First-principles data

r²SCAN on HSE06 geometries predicts that a boron dopant on a carbon site complexed with a beryllium dopant on a silicon site in 4H-SiC (4H polytype, charge 0, spin 1/2, on the hexagonal site of Si and the quasi-cubic site of C, about Cs symmetry, nucleus: C with 4 Si at 1.87 to 1.90 Å, 3.12 Å from the atom with the most spin, mean of 2 alike) (remark: this charge is never the stable one; probably depends on the cell's size) has a spin density integrated over the atom's Voronoi cell of 0.037 electrons. HSE gives Sc on Hf's site next to W on Hf's site in monoclinic HfO2 (space group P21/c) (charge +2, spin 1/2, about C1 symmetry, nucleus: Sc with 7 O at 2.09 to 2.30 Å, part of the defect, 2.18 Å from the atom with the most spin) a spin density integrated over the atom's Voronoi cell of -0.007 electrons, a net s-electron spin within the atom's projector augmented-wave sphere of -0.001 electrons, a Np↑ − Np↓ in the atom's PAW sphere of -0.002 electrons and a Nd↑ − Nd↓ in the atom's PAW sphere of -0.007 electrons.